Compound	Symmetry	Theory	Result
monoclinic GaPuCl₅	C2/c, #15	r²SCAN+rVV10	absolute local spin moment on Ga including SOC 0.23 μ_B; absolute local spin moment on Pu including SOC 4.63 μ_B
cubic ScHfCo₂	Fm3̄m, #225	DFT (r2SCAN)	absolute local spin moment on Sc including SOC 0.27 μ_B; absolute local spin moment on Hf including SOC 0.27 μ_B; absolute local spin moment on Co including SOC 1.23 μ_B; total spin moment M_spin with spin–orbit coupling (SOC) 1.15 μB per formula unit
monoclinic K₂NaUBr₈	P2/m, #10	r²SCAN+U	absolute local spin moment on U including SOC 1.14 μ_B; total spin moment M_spin with spin–orbit coupling (SOC) 0.94 μB per formula unit
trigonal NaTlMnBr₆	P312, #149	r²SCAN+U+rVV10	absolute local spin moment on Mn including SOC 4.53 μ_B
hexagonal HfCrAs	P6̄2m, #189	DFT (r2SCAN)	absolute local spin moment on Hf including SOC 0.22 μ_B; absolute local spin moment on Cr including SOC 2.70 μ_B; total spin moment M_spin with spin–orbit coupling (SOC) 2.51 μB per formula unit
monoclinic AcTcO₄Br	C2/m, #12	DFT (r2SCAN)	absolute local spin moment on Tc including SOC 0.40 μ_B
monoclinic FeNiPt	Cm, #8	DFT (r2SCAN)	absolute local spin moment on Fe including SOC 3.22 μ_B; absolute local spin moment on Ni including SOC 0.84 μ_B; absolute local spin moment on Pt including SOC 0.39 μ_B; total spin moment M_spin with spin–orbit coupling (SOC) 4.27 μB per formula unit
rhombohedral SrBi₂FeO₆	R3, #146	r²SCAN+U	absolute local spin moment on Fe including SOC 3.96 μ_B; total spin moment M_spin with spin–orbit coupling (SOC) 4.01 μB per formula unit